| compound | system | theory | remark | E$_{bind}$ to an adjacent Ir vacancy (> 0 for attraction) [eV] |
|---|---|---|---|---|
| Nb on Ir's site in amorphous Ir45Ta55 | mean over sites | PBEsol on r2SCAN geometries | not checked against measurements; a learned potential made the glass; some hops differ from the host atom's; only 1 site gave a value; sites were chosen for an easy hop of the host's atom | -0.11 |